DFT results

With ωB97M-V/C-PCM//B3LYP-D4, we obtain for Si-Si bond cleavage in Si(SiH3)(OH)2-SiH3 (a cluster model of silicon) by F⁻ in aqueous solution (with 2 extra explicit water molecules and 1 M etchant, via an associative route) (remark: this method missed its lab check) a ΔG(separated reactants → reactant complex) at 25 °C of -1.7 kJ/mol, a free energy of the Si–F bond-forming transition state TS1 relative to the isolated reactants at 25 °C of 25.3 kJ/mol, a Gibbs free energy of the first intermediate (adduct) relative to the separated reactants at 25 °C of 7.9 kJ/mol, a G_rel of the second TS (Si–Si bond rupture, 25 °C, zero at the isolated reactants) of 19.6 kJ/mol, a Gibbs free energy of the second intermediate (bond cleaved, new group on the central atom) relative to the separated reactants at 25 °C of -3.4 kJ/mol and a Gibbs free energy change at 25 °C from the isolated reactants to the third transition state (transfer of hydrogen) of -1.4 kJ/mol.

With r2SCAN-D4/SMD//B3LYP-D4, we obtain for the aqueous oxidation of the Ge-Si bond of Ge(OH)2-Si on an edge of a ten-atom cage cut from silicon and capped with H, as on a (100) face, with Si elsewhere (a cluster model of SiGe) by peracetic acid (3 additional explicit water molecules, 1 M etchant, stepwise oxidation) (remark: this method missed its lab check) a ΔG(separated reactants → reactant complex) at 25 °C of 8.8 kJ/mol, a free energy of the Si–O bond-forming transition state TS1 relative to the isolated reactants at 25 °C of 86.1 kJ/mol, a G(intermediate) − G(separated reactants) with the bond still intact at 25 °C of 62.5 kJ/mol, a Gibbs energy of the second transition state relative to the separated reactants (Ge-O forms, Ge-Si breaks and O-O breaks, 25 °C) of 58.0 kJ/mol and a ΔG of the product complex vs. separated reactants (25 °C) of -416.1 kJ/mol.

With PBE0-D3(BJ)/SMD//B3LYP-D4, we obtain for the aqueous oxidation of the Si-Si bond of SiH(OH)2-SiH3 (a cluster model of silicon) by H2O2 with NH3 (3 further explicit waters, etchant at 1 mol/L, its parts already together, multistep oxidation) (remark: this method missed its lab check) a ΔG(separated reactants → reactant complex) at 25 °C of 13.2 kJ/mol, a free energy of the Si–O bond-forming transition state TS1 relative to the isolated reactants at 25 °C of 42.4 kJ/mol, a free energy ΔG of the reaction intermediate referenced to infinitely separated reactants (adduct, 25 °C) of 31.4 kJ/mol, a Gibbs free energy of TS2 (Si–O bond formation, Si–Si and O–O bond cleavage, 2 H transfers) relative to the separated reactants at 25 °C of 36.3 kJ/mol and a ΔG of the product complex vs. separated reactants (25 °C) of -515.0 kJ/mol.

Calculations on the oxidative attack of peracetic acid on the Si–Ge bond of Si(OH)2F–GeH3 (a cluster mimicking SiGe) in aqueous medium (3 additional explicit water molecules, 1 M etchant, stepwise oxidation) with LC-ωPBE-D3(BJ)/SMD//B3LYP-D4 (remark: this method missed its lab check) yield a ΔG(separated reactants → reactant complex) at 25 °C of 20.3 kJ/mol, a Gibbs free energy of the first transition state (Si-O bond formation and H transfer) relative to the separated reactants at 25 °C of 50.3 kJ/mol, a free energy ΔG of the reaction intermediate referenced to infinitely separated reactants (adduct, 25 °C) of 53.2 kJ/mol, a Gibbs free energy change from the free reactants to the second transition state (Ge–O bond forms as the Si–Ge and O–O bonds break and hydrogen is transferred) at 25 °C of 85.8 kJ/mol and a ΔG of the product complex vs. separated reactants (25 °C) of -455.5 kJ/mol.

With r2SCAN-D4/SMD//B3LYP-D4, we obtain for OH⁻-induced splitting of Si(OH)3-OSi(OSiH3)3 (SiO2 model cluster) at its Si–O bond under aqueous conditions (with 3 extra explicit water molecules and 1 M etchant, via an associative route) (remark: this method missed its lab check) a ΔG(separated reactants → reactant complex) at 25 °C of -22.8 kJ/mol, a Gibbs free energy of the first transition state (Si-O bond formation and H transfer) relative to the separated reactants at 25 °C of 29.0 kJ/mol, a free energy ΔG of the reaction intermediate referenced to infinitely separated reactants (adduct, 25 °C) of 3.0 kJ/mol, a ΔG_TS2 relative to the free reactants (Si-O breaking, T = 25 °C) of 18.4 kJ/mol and a ΔG of the product complex vs. separated reactants (25 °C) of -23.3 kJ/mol.

Calculations on the cleavage of the Ge–O bond by aqueous F⁻ in the GeH(SiH3)2-OH cluster model of SiGe (with 3 extra explicit water molecules and 1 M etchant, via an associative route) with PBE0-D3(BJ)/SMD//B3LYP-D4 (remark: this method missed its lab check) yield a ΔG(separated reactants → reactant complex) at 25 °C of 23.1 kJ/mol, a free energy ΔG of the reaction intermediate referenced to infinitely separated reactants (adduct, 25 °C) of 49.7 kJ/mol and a ΔG of the product complex vs. separated reactants (25 °C) of 89.9 kJ/mol.

With LC-ωPBE-D3(BJ)/SMD//B3LYP-D4, we obtain for OH⁻-induced splitting of TaO(OH)2-OTaO(OH)2 (Ta2O5 model cluster) at its Ta–O bond under aqueous conditions (no extra explicit H2O, [etchant] = 1 M, hydrolytic pathway) (remark: this method missed its lab check; includes the metal's uptake of water; the metal may hold too few waters; with so few waters the separated reactants lie too high, so the etchant seems too reactive; forms with a further bridge, which can be much lower, were left out) a ΔG(separated reactants → reactant complex) at 25 °C of -122.0 kJ/mol and a ΔG of the product complex vs. separated reactants (25 °C) of -53.3 kJ/mol.

With LC-ωPBE-D3(BJ)/SMD//B3LYP-D4, we obtain for the Zr-O bond-breaking step in the wet etch of Zr(OH)3-OSi(OH)3 (cluster model of Zr silicate) by aqueous H2O2 (O-O bond retained) (3 additional explicit waters, etchant concentration 1 mol/L, via initial coordination of the entering group to the metal) (remark: this method missed its lab check; includes the metal's uptake of water; the metal may hold too few waters; forms with a further bridge, which can be much lower, were left out) a ΔG(separated reactants → reactant complex) at 25 °C of -29.5 kJ/mol and a Gibbs free energy of TS3 (2 H transfers) relative to the separated reactants at 25 °C of -22.7 kJ/mol.